Simulation summary

* CdLi2Cl4 (Cmmm, no. 65): TASK computed TASK lowest direct band gap minus fundamental band gap 0.04 eV
* LuOF (F-43m, no. 216): TASK computed TASK lowest direct band gap minus fundamental band gap 0.15 eV
* Ga2Sc2ZnO7 (P63mc, no. 186): TASK computed TASK lowest direct band gap minus fundamental band gap 0.00 eV
* Li2ZnCl4 (Cmmm): TASK computed TASK lowest direct band gap minus fundamental band gap 0.00 eV
* tetragonal ZrOS (P4/nmm): TASK computed TASK lowest direct band gap minus fundamental band gap 0.00 eV
* OsPS (P21/c, no. 14): TASK computed TASK lowest direct band gap minus fundamental band gap 0.41 eV
* ZnCs2Cl4 (P21/m, no. 11): TASK computed TASK lowest direct band gap minus fundamental band gap 0.00 eV